First-principles data

Q: What does PBEsol give for SnPbSi<sub>8</sub>Ge<sub>8</sub>C<sub>2</sub> (space group P1, #1)?
A: The energy of mixing from SnSi4Ge4C and PbSi4Ge4C in the Cm structure is 0.727 meV/atom.